Computed values

reaction Al(C2H5)3* + ScBr3* → Al(C2H5)3Br* + ScBr2* on the Al/Sc-terminated Al3Sc(111) surface / rev-vdW-DF2 (remark: this method missed its lab check; the saddle is only one stage's, and another may be higher; DFT didn't follow the whole path) / E_act vs. separately adsorbed reactants: 1.49 eV
chlorine substituting for nickel at the Σ5 (210)[001] symmetric tilt grain boundary in fluorite NiSi2, Γ = 1/1.30 atoms/nm² / RPBE (remark: not checked against measurements; the solute relaxes over 1 Å off that site) / impurity segregation energy at the most favourable site with respect to a substitutional lattice site in bulk NiSi2 (negative = exothermic): -3.15 eV
clean GaN(11-20), reaction Mg(C5H5)2(g) → MgC5H5* + C5H5* (dissociative adsorption; MgC5H5 goes to the Ga atom and C5H5 to the N atom) at two top atoms that surface each other across a trough (bare Ga and bare N), 1.14 nm² cell / r2SCAN+rVV10 (remark: this method missed its lab check on barriers; a higher saddle may lie on the way; a lower path may exist; crowded by its periodic images; one fragment hasn't reached its own site; the saddle covers only a later part of the step) / forward reaction barrier from the adsorbed state: 2.88 eV / saddle-point energy relative to the separated reactants: 1.00 eV / activation energy of the reverse reaction: 1.59 eV / overall reaction barrier, maximum energy rise from any state to a subsequent state: 2.88 eV
In-Ga-Zn oxide (amorphous, 1:4:1 metal atomic ratio), Ga atom (neighbours O at 1.81, 1.86, 1.87 and 2.00 Å; nearest metal Ga at 2.88 Å; 2.45 Å from the defect) at an O vacancy (charge +2; the missing O was bonded to 1 In and 2 Ga; nearest metals Ga at 2.4 Å, In at 2.5 Å, Ga at 2.9 Å, Ga at 2.9 Å and Ga at 3.3 Å) / r2SCAN ΔSCF (remark: not checked against measurements; a learned potential made the glass; without the cell's charged background, about 0.2 eV higher per unit of positive charge) / Ga 2p chemical shift in binding energy, referenced to the average of all Ga sites in the defect-free film: 0.89 eV
AlIr in #221, free-standing (100) slab, 0.45 nm thick,, 3 atomic planes thick, aluminum outermost on each side / PBEsol on rescaled r2SCAN geometries / DOS at EF: 0.664 states/(eV atom)
In-Ga-Zn oxide (amorphous, 1:1:4 metal atomic ratio), Ga atom (bonded to 4 O; to 5 O without the defect; 3.43 Å from the defect) at an O vacancy holding one H (charge -1; as H on metal; the missing O was bonded to 1 Ga and 3 Zn; nearest metals Ga at 1.7 Å, Zn at 2.0 Å, Zn at 2.5 Å, Zn at 2.6 Å and Zn at 3.3 Å) / HSE06 on r2SCAN geometries (remark: such values missed their lab check; a learned potential made the glass; it may ionize in a larger cell; metals trap two of the electrons, and in HSE06 such forms are almost never as stable as charge +1; includes a lasting rearrangement of the glass) / ⁷¹Ga quadrupolar coupling constant C_Q: -22.2 MHz
clean W(110), reaction MoCl5 → MoCl4* + Cl* at a full inhibitor layer of butanethiol (bound by BuSH → C4H9* + S* + ½ H2; 2.7 per nm²), 1.48 nm² periodic slab model / r2SCAN+rVV10 (remark: not checked against measurements; the inhibitors move aside, over an unknown barrier) / ETS − E(separated reactants): -4.16 eV / transition-state energy relative to the adsorbed state: 0.38 eV / TS energy on the inhibited surface relative to that on the uninhibited surface, each at its best site: 2.60 eV / energy of the adsorbed products relative to the separated reactants: -4.58 eV
boron–argon neutral-atom pair in isolation, lowest electronic state found, classical scattering, repulsive part of the potential, vs. center-of-mass energy / scalar-relativistic LDA (remark: not checked against measurements) / elastic momentum-transfer cross section Qm at 100 eV: 2.04 Å² / elastic momentum-transfer cross section Qm at 300 eV: 1.01 Å² / elastic momentum-transfer cross section Qm at 1000 eV: 0.391 Å² / elastic momentum-transfer cross section Qm at 3000 eV: 0.144 Å²